Simulation summary

* SeMoO6 (P4/mmm): r2SCAN density of states within about 0.2 eV of the Fermi energy 0.473 states/eV per atom
* anti-K2NiF4-type Ba₄As₂O, biaxially strained by +2.4% in the (100) plane: PBEsol hole eff. mass (directional harmonic avg.) 0.263 m_0, E_strained − E_unstrained 10.56 meV per atom, avg. in-plane stress (+ = tension) 2.099 GPa
* CoNiB (Ima2), -0.5% biaxial strain in the (001) plane: PBE mean atomic volume 8.6 Å3/atom
* VO₂ (I4/mmm, No. 139), biaxially strained by +1% in the (100) plane: MACE-MPA-0 (machine-learned potential) E_strained − E_unstrained 0.881 meV per atom, avg. in-plane stress (+ = tension) 0.590 GPa
* Pb₄GeSeTe₄ (R3m, No. 160), biaxially strained by +1.6% in the (0001) plane: GFN1-xTB (tight binding) mean atomic volume 28.9 Å3/atom
* GeSSe (C2), I212121 order: LDA computed bandgap 1.56 eV
* CuO (P4₂/mmc, No. 131): PBE+D3(BJ) density of states within about 0.2 eV of the Fermi energy 0.567 states/eV per atom, average v_F 2.899 10⁵ m/s
* HfW₃Se₆Te₂ (P6̄m2, No. 187): r2SCAN density of states within about 0.4 eV of the Fermi energy 0.164 states/eV per atom